DFT results

HfTiGe2 in Amm2, +3% biaxial strain in the (001) plane by PBE (remark: doubtful) → average band velocity magnitude at EF 3.451 10⁵ m/s
monoclinic ordered Si0.5Ge2.5N4 in Pm by PBEsol → minimum distance from Si to its nearest neighbors 1.742 Å, longest Si–X distance (X = first-shell neighbor) 1.788 Å
HfZrO4 in R-3m by PBEsol (remark: without LO-TO splitting) → highest optical phonon frequency at Γ 589 cm^-1
trigonal C1 Se1 Sn2 Te5 in P3m1 by optB88-vdW (remark: doubtful: it includes the strain energy of another functional's geometry) → E_f 0.38 eV per atom
trigonal N5 Nb1 Ti1 W3 in P3m1, using the NbW3CrN5 cell parameters by PW91 → mean density of states in a window of roughly ±0.2 eV centred on EF 0.466 states/eV per atom
trigonal Ga1 Li1 S1 Se1 in P-3m1 by PBE+D3(BJ) (remark: doubtful: the cell's symmetry or starting geometry may have kept it from a lower structure) → mean density of states in a window of roughly ±0.2 eV centred on EF 0.852 states/eV per atom
WMoS4, sheet by PBE → E_f -0.69 eV per atom
CuPt-ordered In2AsSb in R3m by PBE (remark: without LO-TO splitting) → highest optical phonon frequency at Γ 193 cm^-1
Be2YNbSi2 in P-3m1 by MACE-MPA-0 (machine-learned potential) → E_f -0.53 eV per atom
Ag2Ge2O3 in R-3m, at 1.5 GPa by HSE06@PBE → calculated electronic band gap 2.09 eV
hexagonal Ag2 La1 in P6/mmm by PET-OMat-S (machine-learned potential) → frequency of the lowest Γ-point optical mode (negative values denote imaginary frequencies) 74.59 cm^-1
tetragonal Hf1 O6 Sr2 Zr1 in P4/m by PBE → me* 0.53 m0
triclinic Ba1 Cr2 O6 Y1 in P-1 by r2SCAN → highest spin moment of any atom 2.720 μB
YBiIn2O6 in P-3m1, +1.5% biaxial strain in the (0001) plane by mBJ → calculated minimum direct band gap 3.482 eV
Mo2S2SeTe in P3m1, -3% biaxial strain in the (0001) plane by LDA → calculated electronic band gap 0.48 eV
monoclinic ordered Sn0.75Ge0.25O in Cm by MACE-MPA-0 (machine-learned potential) (remark: doubtful: it includes the strain energy of another functional's geometry) → E_f -1.25 eV per atom